DFT results

[r2SCAN] orthorhombic BaH2, Sc replacing Ba, 1 in 8: average bond length at the dopant site (9 nearest neighbors) = 2.372 Å, relative change in volume per atom = -7.651 %